First-principles data

Cs2AgSbCl6 double perovskite (Fm-3m)
functional: PBEsol
static dielectric constant: 13

Ba<sub>2</sub>Cu<sub>2</sub>Cd<sub>2</sub>S<sub>5</sub> (C2/m)
functional: PBEsol
remark: doubtful
static dielectric constant: 16

Cs<sub>2</sub>UO<sub>4</sub> (I4/mmm), under biaxial strain of +2.25% in the (001) plane, other dimensions fixed
functional: PBEsol
static dielectric constant: 15

B<sub>3</sub>NP<sub>2</sub> (P3m1)
functional: PBEsol
remark: doubtful
static dielectric constant: 10

Na<sub>2</sub>InAlS<sub>4</sub> (I-4)
functional: PBEsol
static dielectric constant: 8

ZrSi<sub>5</sub>N<sub>8</sub> (I-4)
functional: PBEsol
static dielectric constant: 16

KH2PO3Te (Cm)
functional: PBEsol
static dielectric constant: 7

LiAl2NbO6 (R3)
functional: PBEsol
static dielectric constant: 15

CuNbO<sub>3</sub> (P2<sub>1</sub>/c)
functional: PBEsol
remark: doubtful
static dielectric constant: 44

Cs2BiSbO4 (C2)
functional: r2SCAN
static dielectric constant: 11

Sr₂HFBr₂ (#115)
functional: PBEsol
static dielectric constant: 9

Mg3ZnO4 (Pmmm), +2% biaxial strain in the (100) plane
functional: PBEsol
static dielectric constant: 15

Mg<sub>2</sub>Cd<sub>2</sub>Se<sub>3</sub>Te (C2)
functional: PBEsol
static dielectric constant: 9

beta-Li<sub>3</sub>PO<sub>4</sub>, -3% strain along the [100] axis, no transverse cell relaxation
functional: PBEsol
static dielectric constant: 5

BaGe<sub>4</sub>O<sub>9</sub> (P321), biaxial ε<sub>∥</sub> = -1.6%, (11-20) plane
functional: r2SCAN
static dielectric constant: 11

vacancy-ordered double perovskite Cs2PtCl6 (Fm-3m), -0.8% uniaxial strain along [110]
functional: PBEsol
static dielectric constant: 6